The reaction [CH3O3S]* + Ru(tmm)(CO)3 → [CH3O3S]Ru(tmm)(CO)2* + CO (Ru(tmm)(CO)3 = tricarbonyl(trimethylenemethane)ruthenium) at a full inhibitor layer of methanesulfonic acid (bound by MeSO3H + OH* → CH3SO3* + H2O; 3.4 per nm²) on amorphous SiO2 film surface with an areal OH density of 4.1/nm² (1.45 nm² cell, gas at 10 Pa) was studied in transition-state theory on r²SCAN+rVV10 (remark: not checked against measurements; from a constrained structure, not a true saddle; one patch of a glass that a learned potential made; the slab has a lower form; with estimated vibrations), where its Arrhenius Ea of the reaction from the adsorbed state at 250 °C equals 2.37 eV, its log10 of the prefactor of the reaction from the adsorbed state in s⁻¹ at 250 °C equals 11.9, its log10(k/s⁻¹) from the adsorbed state at 250 °C equals -10.9, its log10 of the rate constant of the reverse reaction in s⁻¹ at 250 °C equals 8.7 and its log10 γ (γ = reaction probability per collision) at 250 °C equals -23.1.